Calculated properties

Q: What does GGA-PBE give for Ba2NbSnO6 (P4/mmm, #123) (ε_biax = +1.5% in the (001) plane)?
A: The lattice constant a is 4.265 angstrom, the c-axis lattice parameter is 8.403 angstrom, the ρ is 6.327 g cm⁻³, the average nearest-neighbor distance is 2.249 angstrom, the d_min(Nb–first shell) is 1.951 angstrom and the largest Nb–ligand distance in the first coordination shell is 2.132 angstrom.

Q: What does LDA give for NiCl2 (P-3m1, #164)?
A: The softest optical mode frequency at q = 0 (negative if unstable) is 184.6 cm⁻¹.

Q: What does PBE+D3 give for Ca4SeTe3 (P-4m2, #115)?
A: The ΔHf is -1.5 eV per atom.

Task: estimate the r2SCAN+D3(BJ)-ATM result for 2H-WSe2 (P63/mmc) (-2.4% biaxial strain in the (0001) plane).
Answer: softest optical mode frequency at q = 0 (negative if unstable) 20.82 cm⁻¹

When unstrained AgI (zincblende, F-43m) is measured, the band gap is 2.8 eV.
Q: What does HSE06 give for zincblende AgI (ε_biax = +1.5% in the (001) plane)?
A: The theoretical band gap is 2.5 eV.

Task: estimate the GGA-PBEsol result for Ga2AlPAs2 (I-4m2, #119) (ε_biax = -2.4% in the (100) plane) (remark: doubtful).
Answer: mean high-frequency relative permittivity 11.07 and long-wavelength refractive index n∞ averaged over polarisation directions 3.328

Task: estimate the LDA result for CoPtNi (P3m1, #156).
Answer: total magnetic moment per atom 0.9 μB per atom

Q: What does r²SCAN give for a sheet of Pb2SSe (remark: doubtful)?
A: The electron affinity χ is 2.8 eV.

Task: estimate the PW91 result for MnCoNi2 (Pmmm) (-1.6% biaxial strain in the (001) plane) (remark: not the ground state).
Answer: density of states within about 0.2 eV of the Fermi energy 1.235 states/eV per atom, Fermi-surface average of vF 2.089 10⁵ m/s, spin polarization near the Fermi level 7.80 % and largest local magnetic moment (spin contribution) 2.503 μB

Q: What does LDA give for In2GeSiO7 (Cm, #8) (ε_biax = -0.75% in the (001) plane)?
A: The theoretical band gap is 2.4 eV.

Task: estimate the GGA-PBEsol result for KPtS6I (P312, #149).
Answer: ΔHf 0.0 eV per atom

Task: estimate the GGA-PBEsol result for Bi2TiAlO6 (P4/mmm) (at 6 GPa).
Answer: cell volume per atom 11 Å³/atom